Computed values

(112) ZrMnGe surface (Pnma) / r²SCAN / vacuum work function: 4.13 eV
(110) TiPd$_2$Zn surface (Fm-3m) / GGA-PBEsol / vacuum work function: 4.51 eV
(001) ZrIr$_4$Zn surface (P4/mmm) / r²SCAN / vacuum work function: 4.37 eV
CoZn2Sn (P42/mnm), (100) surface, no spin / r2SCAN+rVV10 / vacuum work function: 4.31 eV
(01-12) TiMnRu$_2$Si$_2$ surface (P-3m1), spin-restricted / GGA-PBEsol / vacuum work function: 4.72 eV
(10-1) Ta$_6$C$_5$ surface (C2/m) / r²SCAN / vacuum work function: 3.60 eV
(21-30) Cr$_2$Zn surface (P-3m1) / r²SCAN / vacuum work function: 4.43 eV
CoPd5Si3 (Amm2), (010) surface / r²SCAN / vacuum work function: 4.70 eV